Calculated properties

We ran HSE06 hybrid DFT on the (100) surface of BaAl2Ge2 (I4/mmm) (4.3 Å film) (remark: doubtful) and found that its DOS within ~0.2 eV of EF is 0.404 states/eV per atom.
We ran mBEEF on Hf2CN (#129) and found that its DOS within ~0.2 eV of EF is 0.180 states/eV per atom.
When the (110) surface of Mo2VNb (#225) (6.6 Å film) is calculated with HSE06 hybrid DFT, the DOS within ~0.2 eV of EF is 0.929 states/eV per atom.
We ran HSE06 hybrid DFT on the (100) surface of SnCo2Zr2 (#127) (7.1 Å film) and found that its DOS within ~0.2 eV of EF is 0.612 states/eV per atom.
When the (10-10) surface of SrIrRh2Ga4 (R-3m) (6.1 Å film) is calculated with r2SCAN+SOC, the DOS within ~0.2 eV of EF is 0.549 states/eV per atom.
When GaIn4Sc5 (#123) is calculated with r2SCAN meta-GGA, the DOS within ~0.2 eV of EF is 0.765 states/eV per atom.
We ran DFT (PBEsol) on the (010) surface of Sr2PbO4-type manganese(II) orthogermanate (4.6 Å film) (remark: not the ground state) and found that its DOS within ~0.2 eV of EF is 0.382 states/eV per atom and its spin polarization near the Fermi level is 40.44 %.
We ran SCAN+rVV10 on the (110) surface of TiPt (P4/mmm) (17.7 Å film) and found that its DOS within ~0.2 eV of EF is 1.108 states/eV per atom.
We ran DFT-LDA on BiInCuCo (#26) and found that its DOS within ~0.2 eV of EF is 0.727 states/eV per atom.
We ran r2SCAN+rVV10 on PtRhRu2 (#99) and found that its DOS within ~0.2 eV of EF is 1.067 states/eV per atom and its mean magnitude of the group velocity on the Fermi surface is 4.975 10⁵ m/s.
We ran DFT (PBEsol) on the (100) surface of Sc3As2Se (Immm) (7.6 Å film) and found that its DOS within ~0.2 eV of EF is 0.459 states/eV per atom.
We ran vdW-DF3-opt2 on Sn2In2Cu (#15) and found that its DOS within ~0.2 eV of EF is 0.408 states/eV per atom.
When a (100)-oriented film of Ni2Ca2Ge (about 9 Å thick (on the ordered crystal's own axes), with Sr for the outermost Ca) is calculated with HSE03 (remark: doubtful), the DOS within ~0.2 eV of EF is 0.512 states/eV per atom.
We ran vdW-DF on the (110) surface of ZnPt2Sc (#123) (4.7 Å film) and found that its DOS within ~0.2 eV of EF is 0.350 states/eV per atom.
We ran MVS on the (100) surface of MoTa5 (#12) (9.8 Å film) and found that its DOS within ~0.2 eV of EF is 0.686 states/eV per atom.
When Ni3Pd2Co3 (#160) is calculated with DFT (PBEsol), the DOS within ~0.2 eV of EF is 1.193 states/eV per atom, the spin polarization near the Fermi level is -69.28 % and the largest atomic spin magnetic moment is 1.794 μ_B.
We ran DFT-LDA on the (110) surface of Al4CuIr5 (#123) (8.4 Å film) and found that its DOS within ~0.2 eV of EF is 0.661 states/eV per atom.
When the (100) surface of Sc5CO5 (#12) (14.2 Å film) is calculated with DFT (PBEsol), the DOS within ~0.2 eV of EF is 0.335 states/eV per atom.
When the (100) surface of ZnAuMg6 (#139) (6.8 Å film) is calculated with HSE06 hybrid DFT, the DOS within ~0.2 eV of EF is 0.319 states/eV per atom.
We ran HSE06 hybrid DFT on Ga2InN2As (#44) and found that its DOS within ~0.2 eV of EF is 0.073 states/eV per atom.
When AlPtRuTi (#99) is calculated with HSE06 hybrid DFT, the DOS within ~0.2 eV of EF is 0.282 states/eV per atom and the mean magnitude of the group velocity on the Fermi surface is 4.737 10⁵ m/s.
When the (11-20) surface of Pd2BaGe (#166) (8.7 Å film) is calculated with r2SCAN+rVV10, the DOS within ~0.2 eV of EF is 0.814 states/eV per atom.
We ran MS1 on the (100) surface of WNb (#129) (11.3 Å film) and found that its DOS within ~0.2 eV of EF is 0.792 states/eV per atom.
We ran DFT (PBEsol) on Cu2Au4Sr3 (#12) and found that its DOS within ~0.2 eV of EF is 0.379 states/eV per atom, its Voigt–Reuss–Hill shear modulus is 21.95 GPa, its VRH-averaged elastic modulus E is 58.57 GPa, its isotropic Poisson ratio (VRH) is 0.334, its longitudinal acoustic velocity (polycrystalline average) is 3.091 km/s and its S-wave velocity of the polycrystalline material is 1.543 km/s.
When the (101) surface of Cu5HfSc4 (#123) (9.4 Å film) is calculated with DFT-LDA, the DOS within ~0.2 eV of EF is 1.132 states/eV per atom.
We ran DFT (PBEsol) on the (10-10) surface of CrAg2O2 (#164) (7.6 Å film) and found that its DOS within ~0.2 eV of EF is 0.353 states/eV per atom, its spin polarization near the Fermi level is 77.21 % and its largest atomic spin magnetic moment is 2.391 μ_B.
When Ir4Ni (I4/m) is calculated with HSE06 hybrid DFT, the DOS within ~0.2 eV of EF is 0.918 states/eV per atom.
When Sn2Zn2Ca (#139) is calculated with DFT (PBEsol), the DOS within ~0.2 eV of EF is 0.216 states/eV per atom.
When the (110) surface of Al5Ni4Ta (#123) (4.0 Å film) is calculated with r2SCAN+rVV10 (remark: doubtful), the DOS within ~0.2 eV of EF is 0.541 states/eV per atom.
We ran r2SCAN meta-GGA on the (100) surface of IrPd3 (I4/mmm) (7.8 Å film) and found that its DOS within ~0.2 eV of EF is 1.425 states/eV per atom.
We ran PBEsol+SOC on a (111) film of SrTl3 (about 8 Å thick, with La for the outermost Sr) (remark: doubtful: the k-mesh, or the interpolation on it, may be too coarse) and found that its DOS within ~0.2 eV of EF is 0.768 states/eV per atom.
When the (110) surface of Nb5Cu (P4/mmm) (9.3 Å film) is calculated with HSE06 hybrid DFT, the DOS within ~0.2 eV of EF is 0.701 states/eV per atom.